compound	symmetry	case	method	remark	result
Bi2 S2 Te1	R3m	2D form, 1-layer	rev-vdW-DF2	doubtful	electron affinity 5.4 eV
Al4 Mo1 Ru5	P4/mmm	Cd on the Al site (8-fold site), site fraction 1/16	r²SCAN	-	lattice parameter a 3.002 Å; c lattice constant 15.23 Å; average distance from the dopant site to its 8 nearest neighbors 2.671 Å; lattice volume change on a per-atom basis 1.221 %
B4 Ca1 V1	P6/mmm	neutral Ca vacancy, 24-atom simulation cell	HSE06	-	DOS near EF (about ±0.4 eV) 0.194 states/eV per atom
monoclinic lanthanum orthotantalate(001)	-	11.5 Å thick layer	PBEsol	-	E_surf 1.0 J/m^2
Au2 Ca2 P1 Sb1(11-20)	P3m1	8.9 Å thick layer	vdW-DF3-opt2	-	IP 4.2 eV
Nb1 Pt2(110)	Immm	4.6 Å thick layer	PBEsol	-	DOS near EF (about ±0.2 eV) 0.570 states/eV per atom
Cd4 Mg1 S8 Zn3	Pm	neutral S vacancy (site 3 of 8), 32-atom simulation cell, with respect to the elemental phases	SOGGA	doubtful: it includes the strain energy of another functional's geometry	ΔEf 3.4 eV
C2 Mo1 Si1	R3m	neutral Si vacancy, 28-atom simulation cell	revTPSS	doubtful: the average over energy may be far from the value at the Fermi level itself, and can even change the other way	DOS near EF (about ±0.4 eV) 0.391 states/eV per atom
La1 Mn1 O6 Sb1(11-20)	P312	5.1 Å thick layer	HSE06	-	avg. NN distance rNN 1.879 Å; distance between the top and bottom atomic planes of the slab 4.661 Å; smallest interatomic separation 1.694 Å
InAuAs2	C2/m	(010) surface, 7.4 Å film	HSE06	-	workfunction 4.6 eV
In2Sn7	P-31m	-	PBEsol	without LO-TO splitting	highest optical phonon frequency at Γ 101 cm⁻¹
Y2IrIn	P4/mmm	(110) surface, 12.1 Å film	vdW-DF3-opt1	doubtful: it includes the strain energy of another functional's geometry	E_surf 1.2 J/m^2
Ge1 Sc2 Se4	R3m	-	rVV10	-	DOS near EF (about ±0.4 eV) 0.189 states/eV per atom
Mo1 Pt3(100)	I4/mmm	3.9 Å thick layer	r²SCAN	-	avg. NN distance rNN 2.603 Å; distance between the top and bottom atomic planes of the slab 2.682 Å; smallest interatomic separation 2.563 Å
Mo5 Ta1(11-20)	P-3m1	8.9 Å thick layer	PBEsol	doubtful	DOS near EF (about ±0.2 eV) 0.759 states/eV per atom
Te6 Zr5	P-3m1	Mg on the Zr site (site 1 of 4), site fraction 1/15	HISS	-	DOS near EF (about ±0.4 eV) 0.441 states/eV per atom
Ba2 O4 Sc1(001)	I4/mmm	13.2 Å thick layer	PBEsol	-	workfunction 4.3 eV
Al2 B2 Ga1 N5(010)	Imm2	21.4 Å thick layer	HSE06	-	IP 4.8 eV
In8 Sn3(110)	C2/m	13.0 Å thick layer	r²SCAN	-	workfunction 4.0 eV
Cl2 Li1 Rb1	Cmcm	neutral Rb vacancy, 48-atom simulation cell	HSE06	-	theoretical widest gap in the density of states around EF 6.409 eV; maximum local spin moment 0.137 μ_B
Bi1 Ca5 Si2	Fmmm	neutral Bi antisite on the Ca site (9-fold site), 32-atom simulation cell	LDA	-	DOS near EF (about ±0.4 eV) 0.361 states/eV per atom
YInSe3	P21/m	(100) surface, 13.9 Å film	MACE-MPA-0 (machine-learned potential)	-	E_surf 0.2 J/m^2
Ag2 Co1 F6 Pd1(110)	P-1	6.4 Å thick layer	r²SCAN	-	maximum local spin moment 3.072 μ_B
La1 P1 Pd2 Sb1	Cmme	Cu on the Pd site (5-fold site), site fraction 1/12	HSE06	-	DOS near EF (about ±0.4 eV) 0.296 states/eV per atom
ScAg2InO4	P-3m1	(10-10) surface, 14.0 Å film	HSE12s	-	electron affinity 4.1 eV
VWRu6	P-6m2	neutral W-on-Ru antisite (site 2 of 2), 24-atom cell	HSE06	-	DOS near EF (about ±0.4 eV) 0.755 states/eV per atom
Ti3AuC	Pm-3m	-	r²SCAN	-	DOS near EF (about ±0.4 eV) 0.584 states/eV per atom
hcp cobalt metal	-	substitutional Hf, site fraction 1/36	r²SCAN	-	DOS near EF (about ±0.4 eV) 0.846 states/eV per atom; spin polarization near EF -66.59 %; maximum local spin moment 1.895 μ_B
lithium manganese dioxide (LiMnO2)	Fddd	Zn on the Li site, site fraction 1/8	B3LYP	-	theoretical widest gap in the density of states around EF 2.409 eV; theoretical E_LUMO − E_HOMO 2.409 eV; net μ_spin per cell 1 μ_B; maximum local spin moment 4.272 μ_B
Ge3 Sc10 Te3	P31m	As on the Ge site, site fraction 1/9	WC	-	DOS near EF (about ±0.4 eV) 0.819 states/eV per atom
Co1 Fe3 Mn1	-	thin (010)-oriented layer, ≈8-Å-thick layer with the outermost Mn substituted by Pd, indices in the ordered crystal's lattice basis	HISS	-	DOS near EF (about ±0.2 eV) 0.306 states/eV per atom; spin polarization near EF -26.30 %; maximum local spin moment 3.757 μ_B
Au3Ag2	I4/mmm	(110) surface, 6.1 Å film	r²SCAN	doubtful	DOS near EF (about ±0.2 eV) 0.274 states/eV per atom